Calculated properties

At the r2SCAN+rVV10 level, the (01-1) triclinic C7H8CuIN2O surface (#2) (terminated by H (out of OH2), with OH (out of OH2) and CH beneath, from the bulk band edges) shows an ionization potential of 4.67 eV. At the r2SCAN meta-GGA level, the (11-26) surface of ZnPtF6 (R-3) (ending in 2 F (out of 3 F) over F (out of 3 F) and ZnPt, from the bulk band edges) shows an ionization potential of 9.31 eV. According to r2SCAN meta-GGA, the (110) orthorhombic MgS2Zn surface (#33) (ZnS-terminated, with MgS beneath, from the bulk band edges) has an ionization potential of 6.54 eV. According to r2SCAN meta-GGA, the (01-11) trigonal Ca10O24P6Te surface (#147) (O-terminated, with Ca and O beneath, from the bulk band edges) has an ionization potential of 4.59 eV. According to r2SCAN meta-GGA, the (20-1) surface of Gd2SiO5 (C2/c) (ending in O over O, from the bulk band edges) has an ionization potential of 6.50 eV. At the r2SCAN+rVV10 level, the (100) tetragonal CdMgTe2 surface (#115) (MgTe-terminated, with CdTe beneath, from the bulk band edges) shows an ionization potential of 5.75 eV. According to HSE06 hybrid DFT, the (101) monoclinic In3RbS5 surface (#10) (terminated by a half layer of Rb, with Rb and S beneath, from the bulk band edges) has an ionization potential of 4.97 eV. At the r2SCAN meta-GGA level, the (10-10) hexagonal thallium(I) phosphate surface (#173) (Tl-terminated, with O beneath, from the bulk band edges) shows an ionization potential of 5.23 eV. At the HSE06 hybrid DFT level, the (001) surface of La3NbO7 (C2221) (ending in O over O and LaNb, from the bulk band edges) shows an ionization potential of 6.62 eV. According to r2SCAN meta-GGA, the (010) marcasite-type ruthenium diphosphide surface (P-terminated, with Ru beneath, from the bulk band edges) has an ionization potential of 5.86 eV. According to HSE06 hybrid DFT, the (0001) hexagonal elpasolite CrCs2F6Na surface (terminated by a half layer of Na, with CsF3 beneath, from the bulk band edges) has an ionization potential of 4.95 eV. According to HSE06 hybrid DFT, the (010) double perovskite YNMO surface (O-terminated, with O and Y beneath, from the bulk band edges) has an ionization potential of 6.88 eV. At the r2SCAN+rVV10 level, the (10-1) monoclinic Ca2SnSrTe4 surface (#10) (SrCaTe2-terminated, with CaSnTe2 beneath, from the bulk band edges) shows an ionization potential of 4.18 eV. At the HSE06 hybrid DFT level, the (011) orthorhombic Al2As4Ba3 surface (#62) (Ba-terminated, with As beneath, from the bulk band edges) shows an ionization potential of 3.92 eV. According to HSE06 hybrid DFT, the (001) triclinic zinc molybdate surface (#2) (terminated by 3 O, with Zn beneath, from the bulk band edges) has an ionization potential of 8.87 eV. At the HSE06 hybrid DFT level, the (011) orthorhombic BaSe3Te surface (#62) (terminated by a half layer of Te, with Se beneath, from the bulk band edges) shows an ionization potential of 5.70 eV. According to r2SCAN+rVV10, the (10-11) trigonal BaCa2Se3 surface (#164) (terminated by a half layer of Se, with Ca, Se and Ba beneath, from the bulk band edges) has an ionization potential of 5.04 eV. According to r2SCAN+U, the (100) orthorhombic CsCoCl3·2H2O surface (#54) (terminated by a half layer of CsCl, with H beneath, from the bulk band edges) has an ionization potential of 6.41 eV. According to HSE06 hybrid DFT, the (111) monoclinic Cs2F12KMn3 surface (#15) (terminated by F (out of CsF2), with F (out of CsF2) and 2 F beneath, from the bulk band edges) has an ionization potential of 7.64 eV. According to r2SCAN+rVV10, the (110) surface of IrF5 (C2/c) (ending in F over F and F, from the bulk band edges) has an ionization potential of 8.61 eV. According to HSE06 hybrid DFT, the (110) spinel manganese gallate surface (terminated by a half layer of Ga, with O beneath, from the bulk band edges) has an ionization potential of 6.61 eV. According to HSE06 hybrid DFT, the (001) surface of BeSiAsP (Cc) (ending in half a plane of BeSi over AsP, from the bulk band edges) has an ionization potential of 5.19 eV. At the HSE06 hybrid DFT level, the (01-12) surface of Ti2Ru3As2 (R3m) (ending in Ru over 2 Ti, from the bulk band edges) shows an ionization potential of 3.94 eV. According to HSE06 hybrid DFT, the (210) orthorhombic As2Ba2S5 surface (#29) (terminated by Ba (out of Ba4S2), with S, S (out of AsS3), a half layer of S, AsS2 (out of AsS3), AsS2, Ba3S2 (out of Ba4S2) and As beneath, from the bulk band edges) has an ionization potential of 4.99 eV.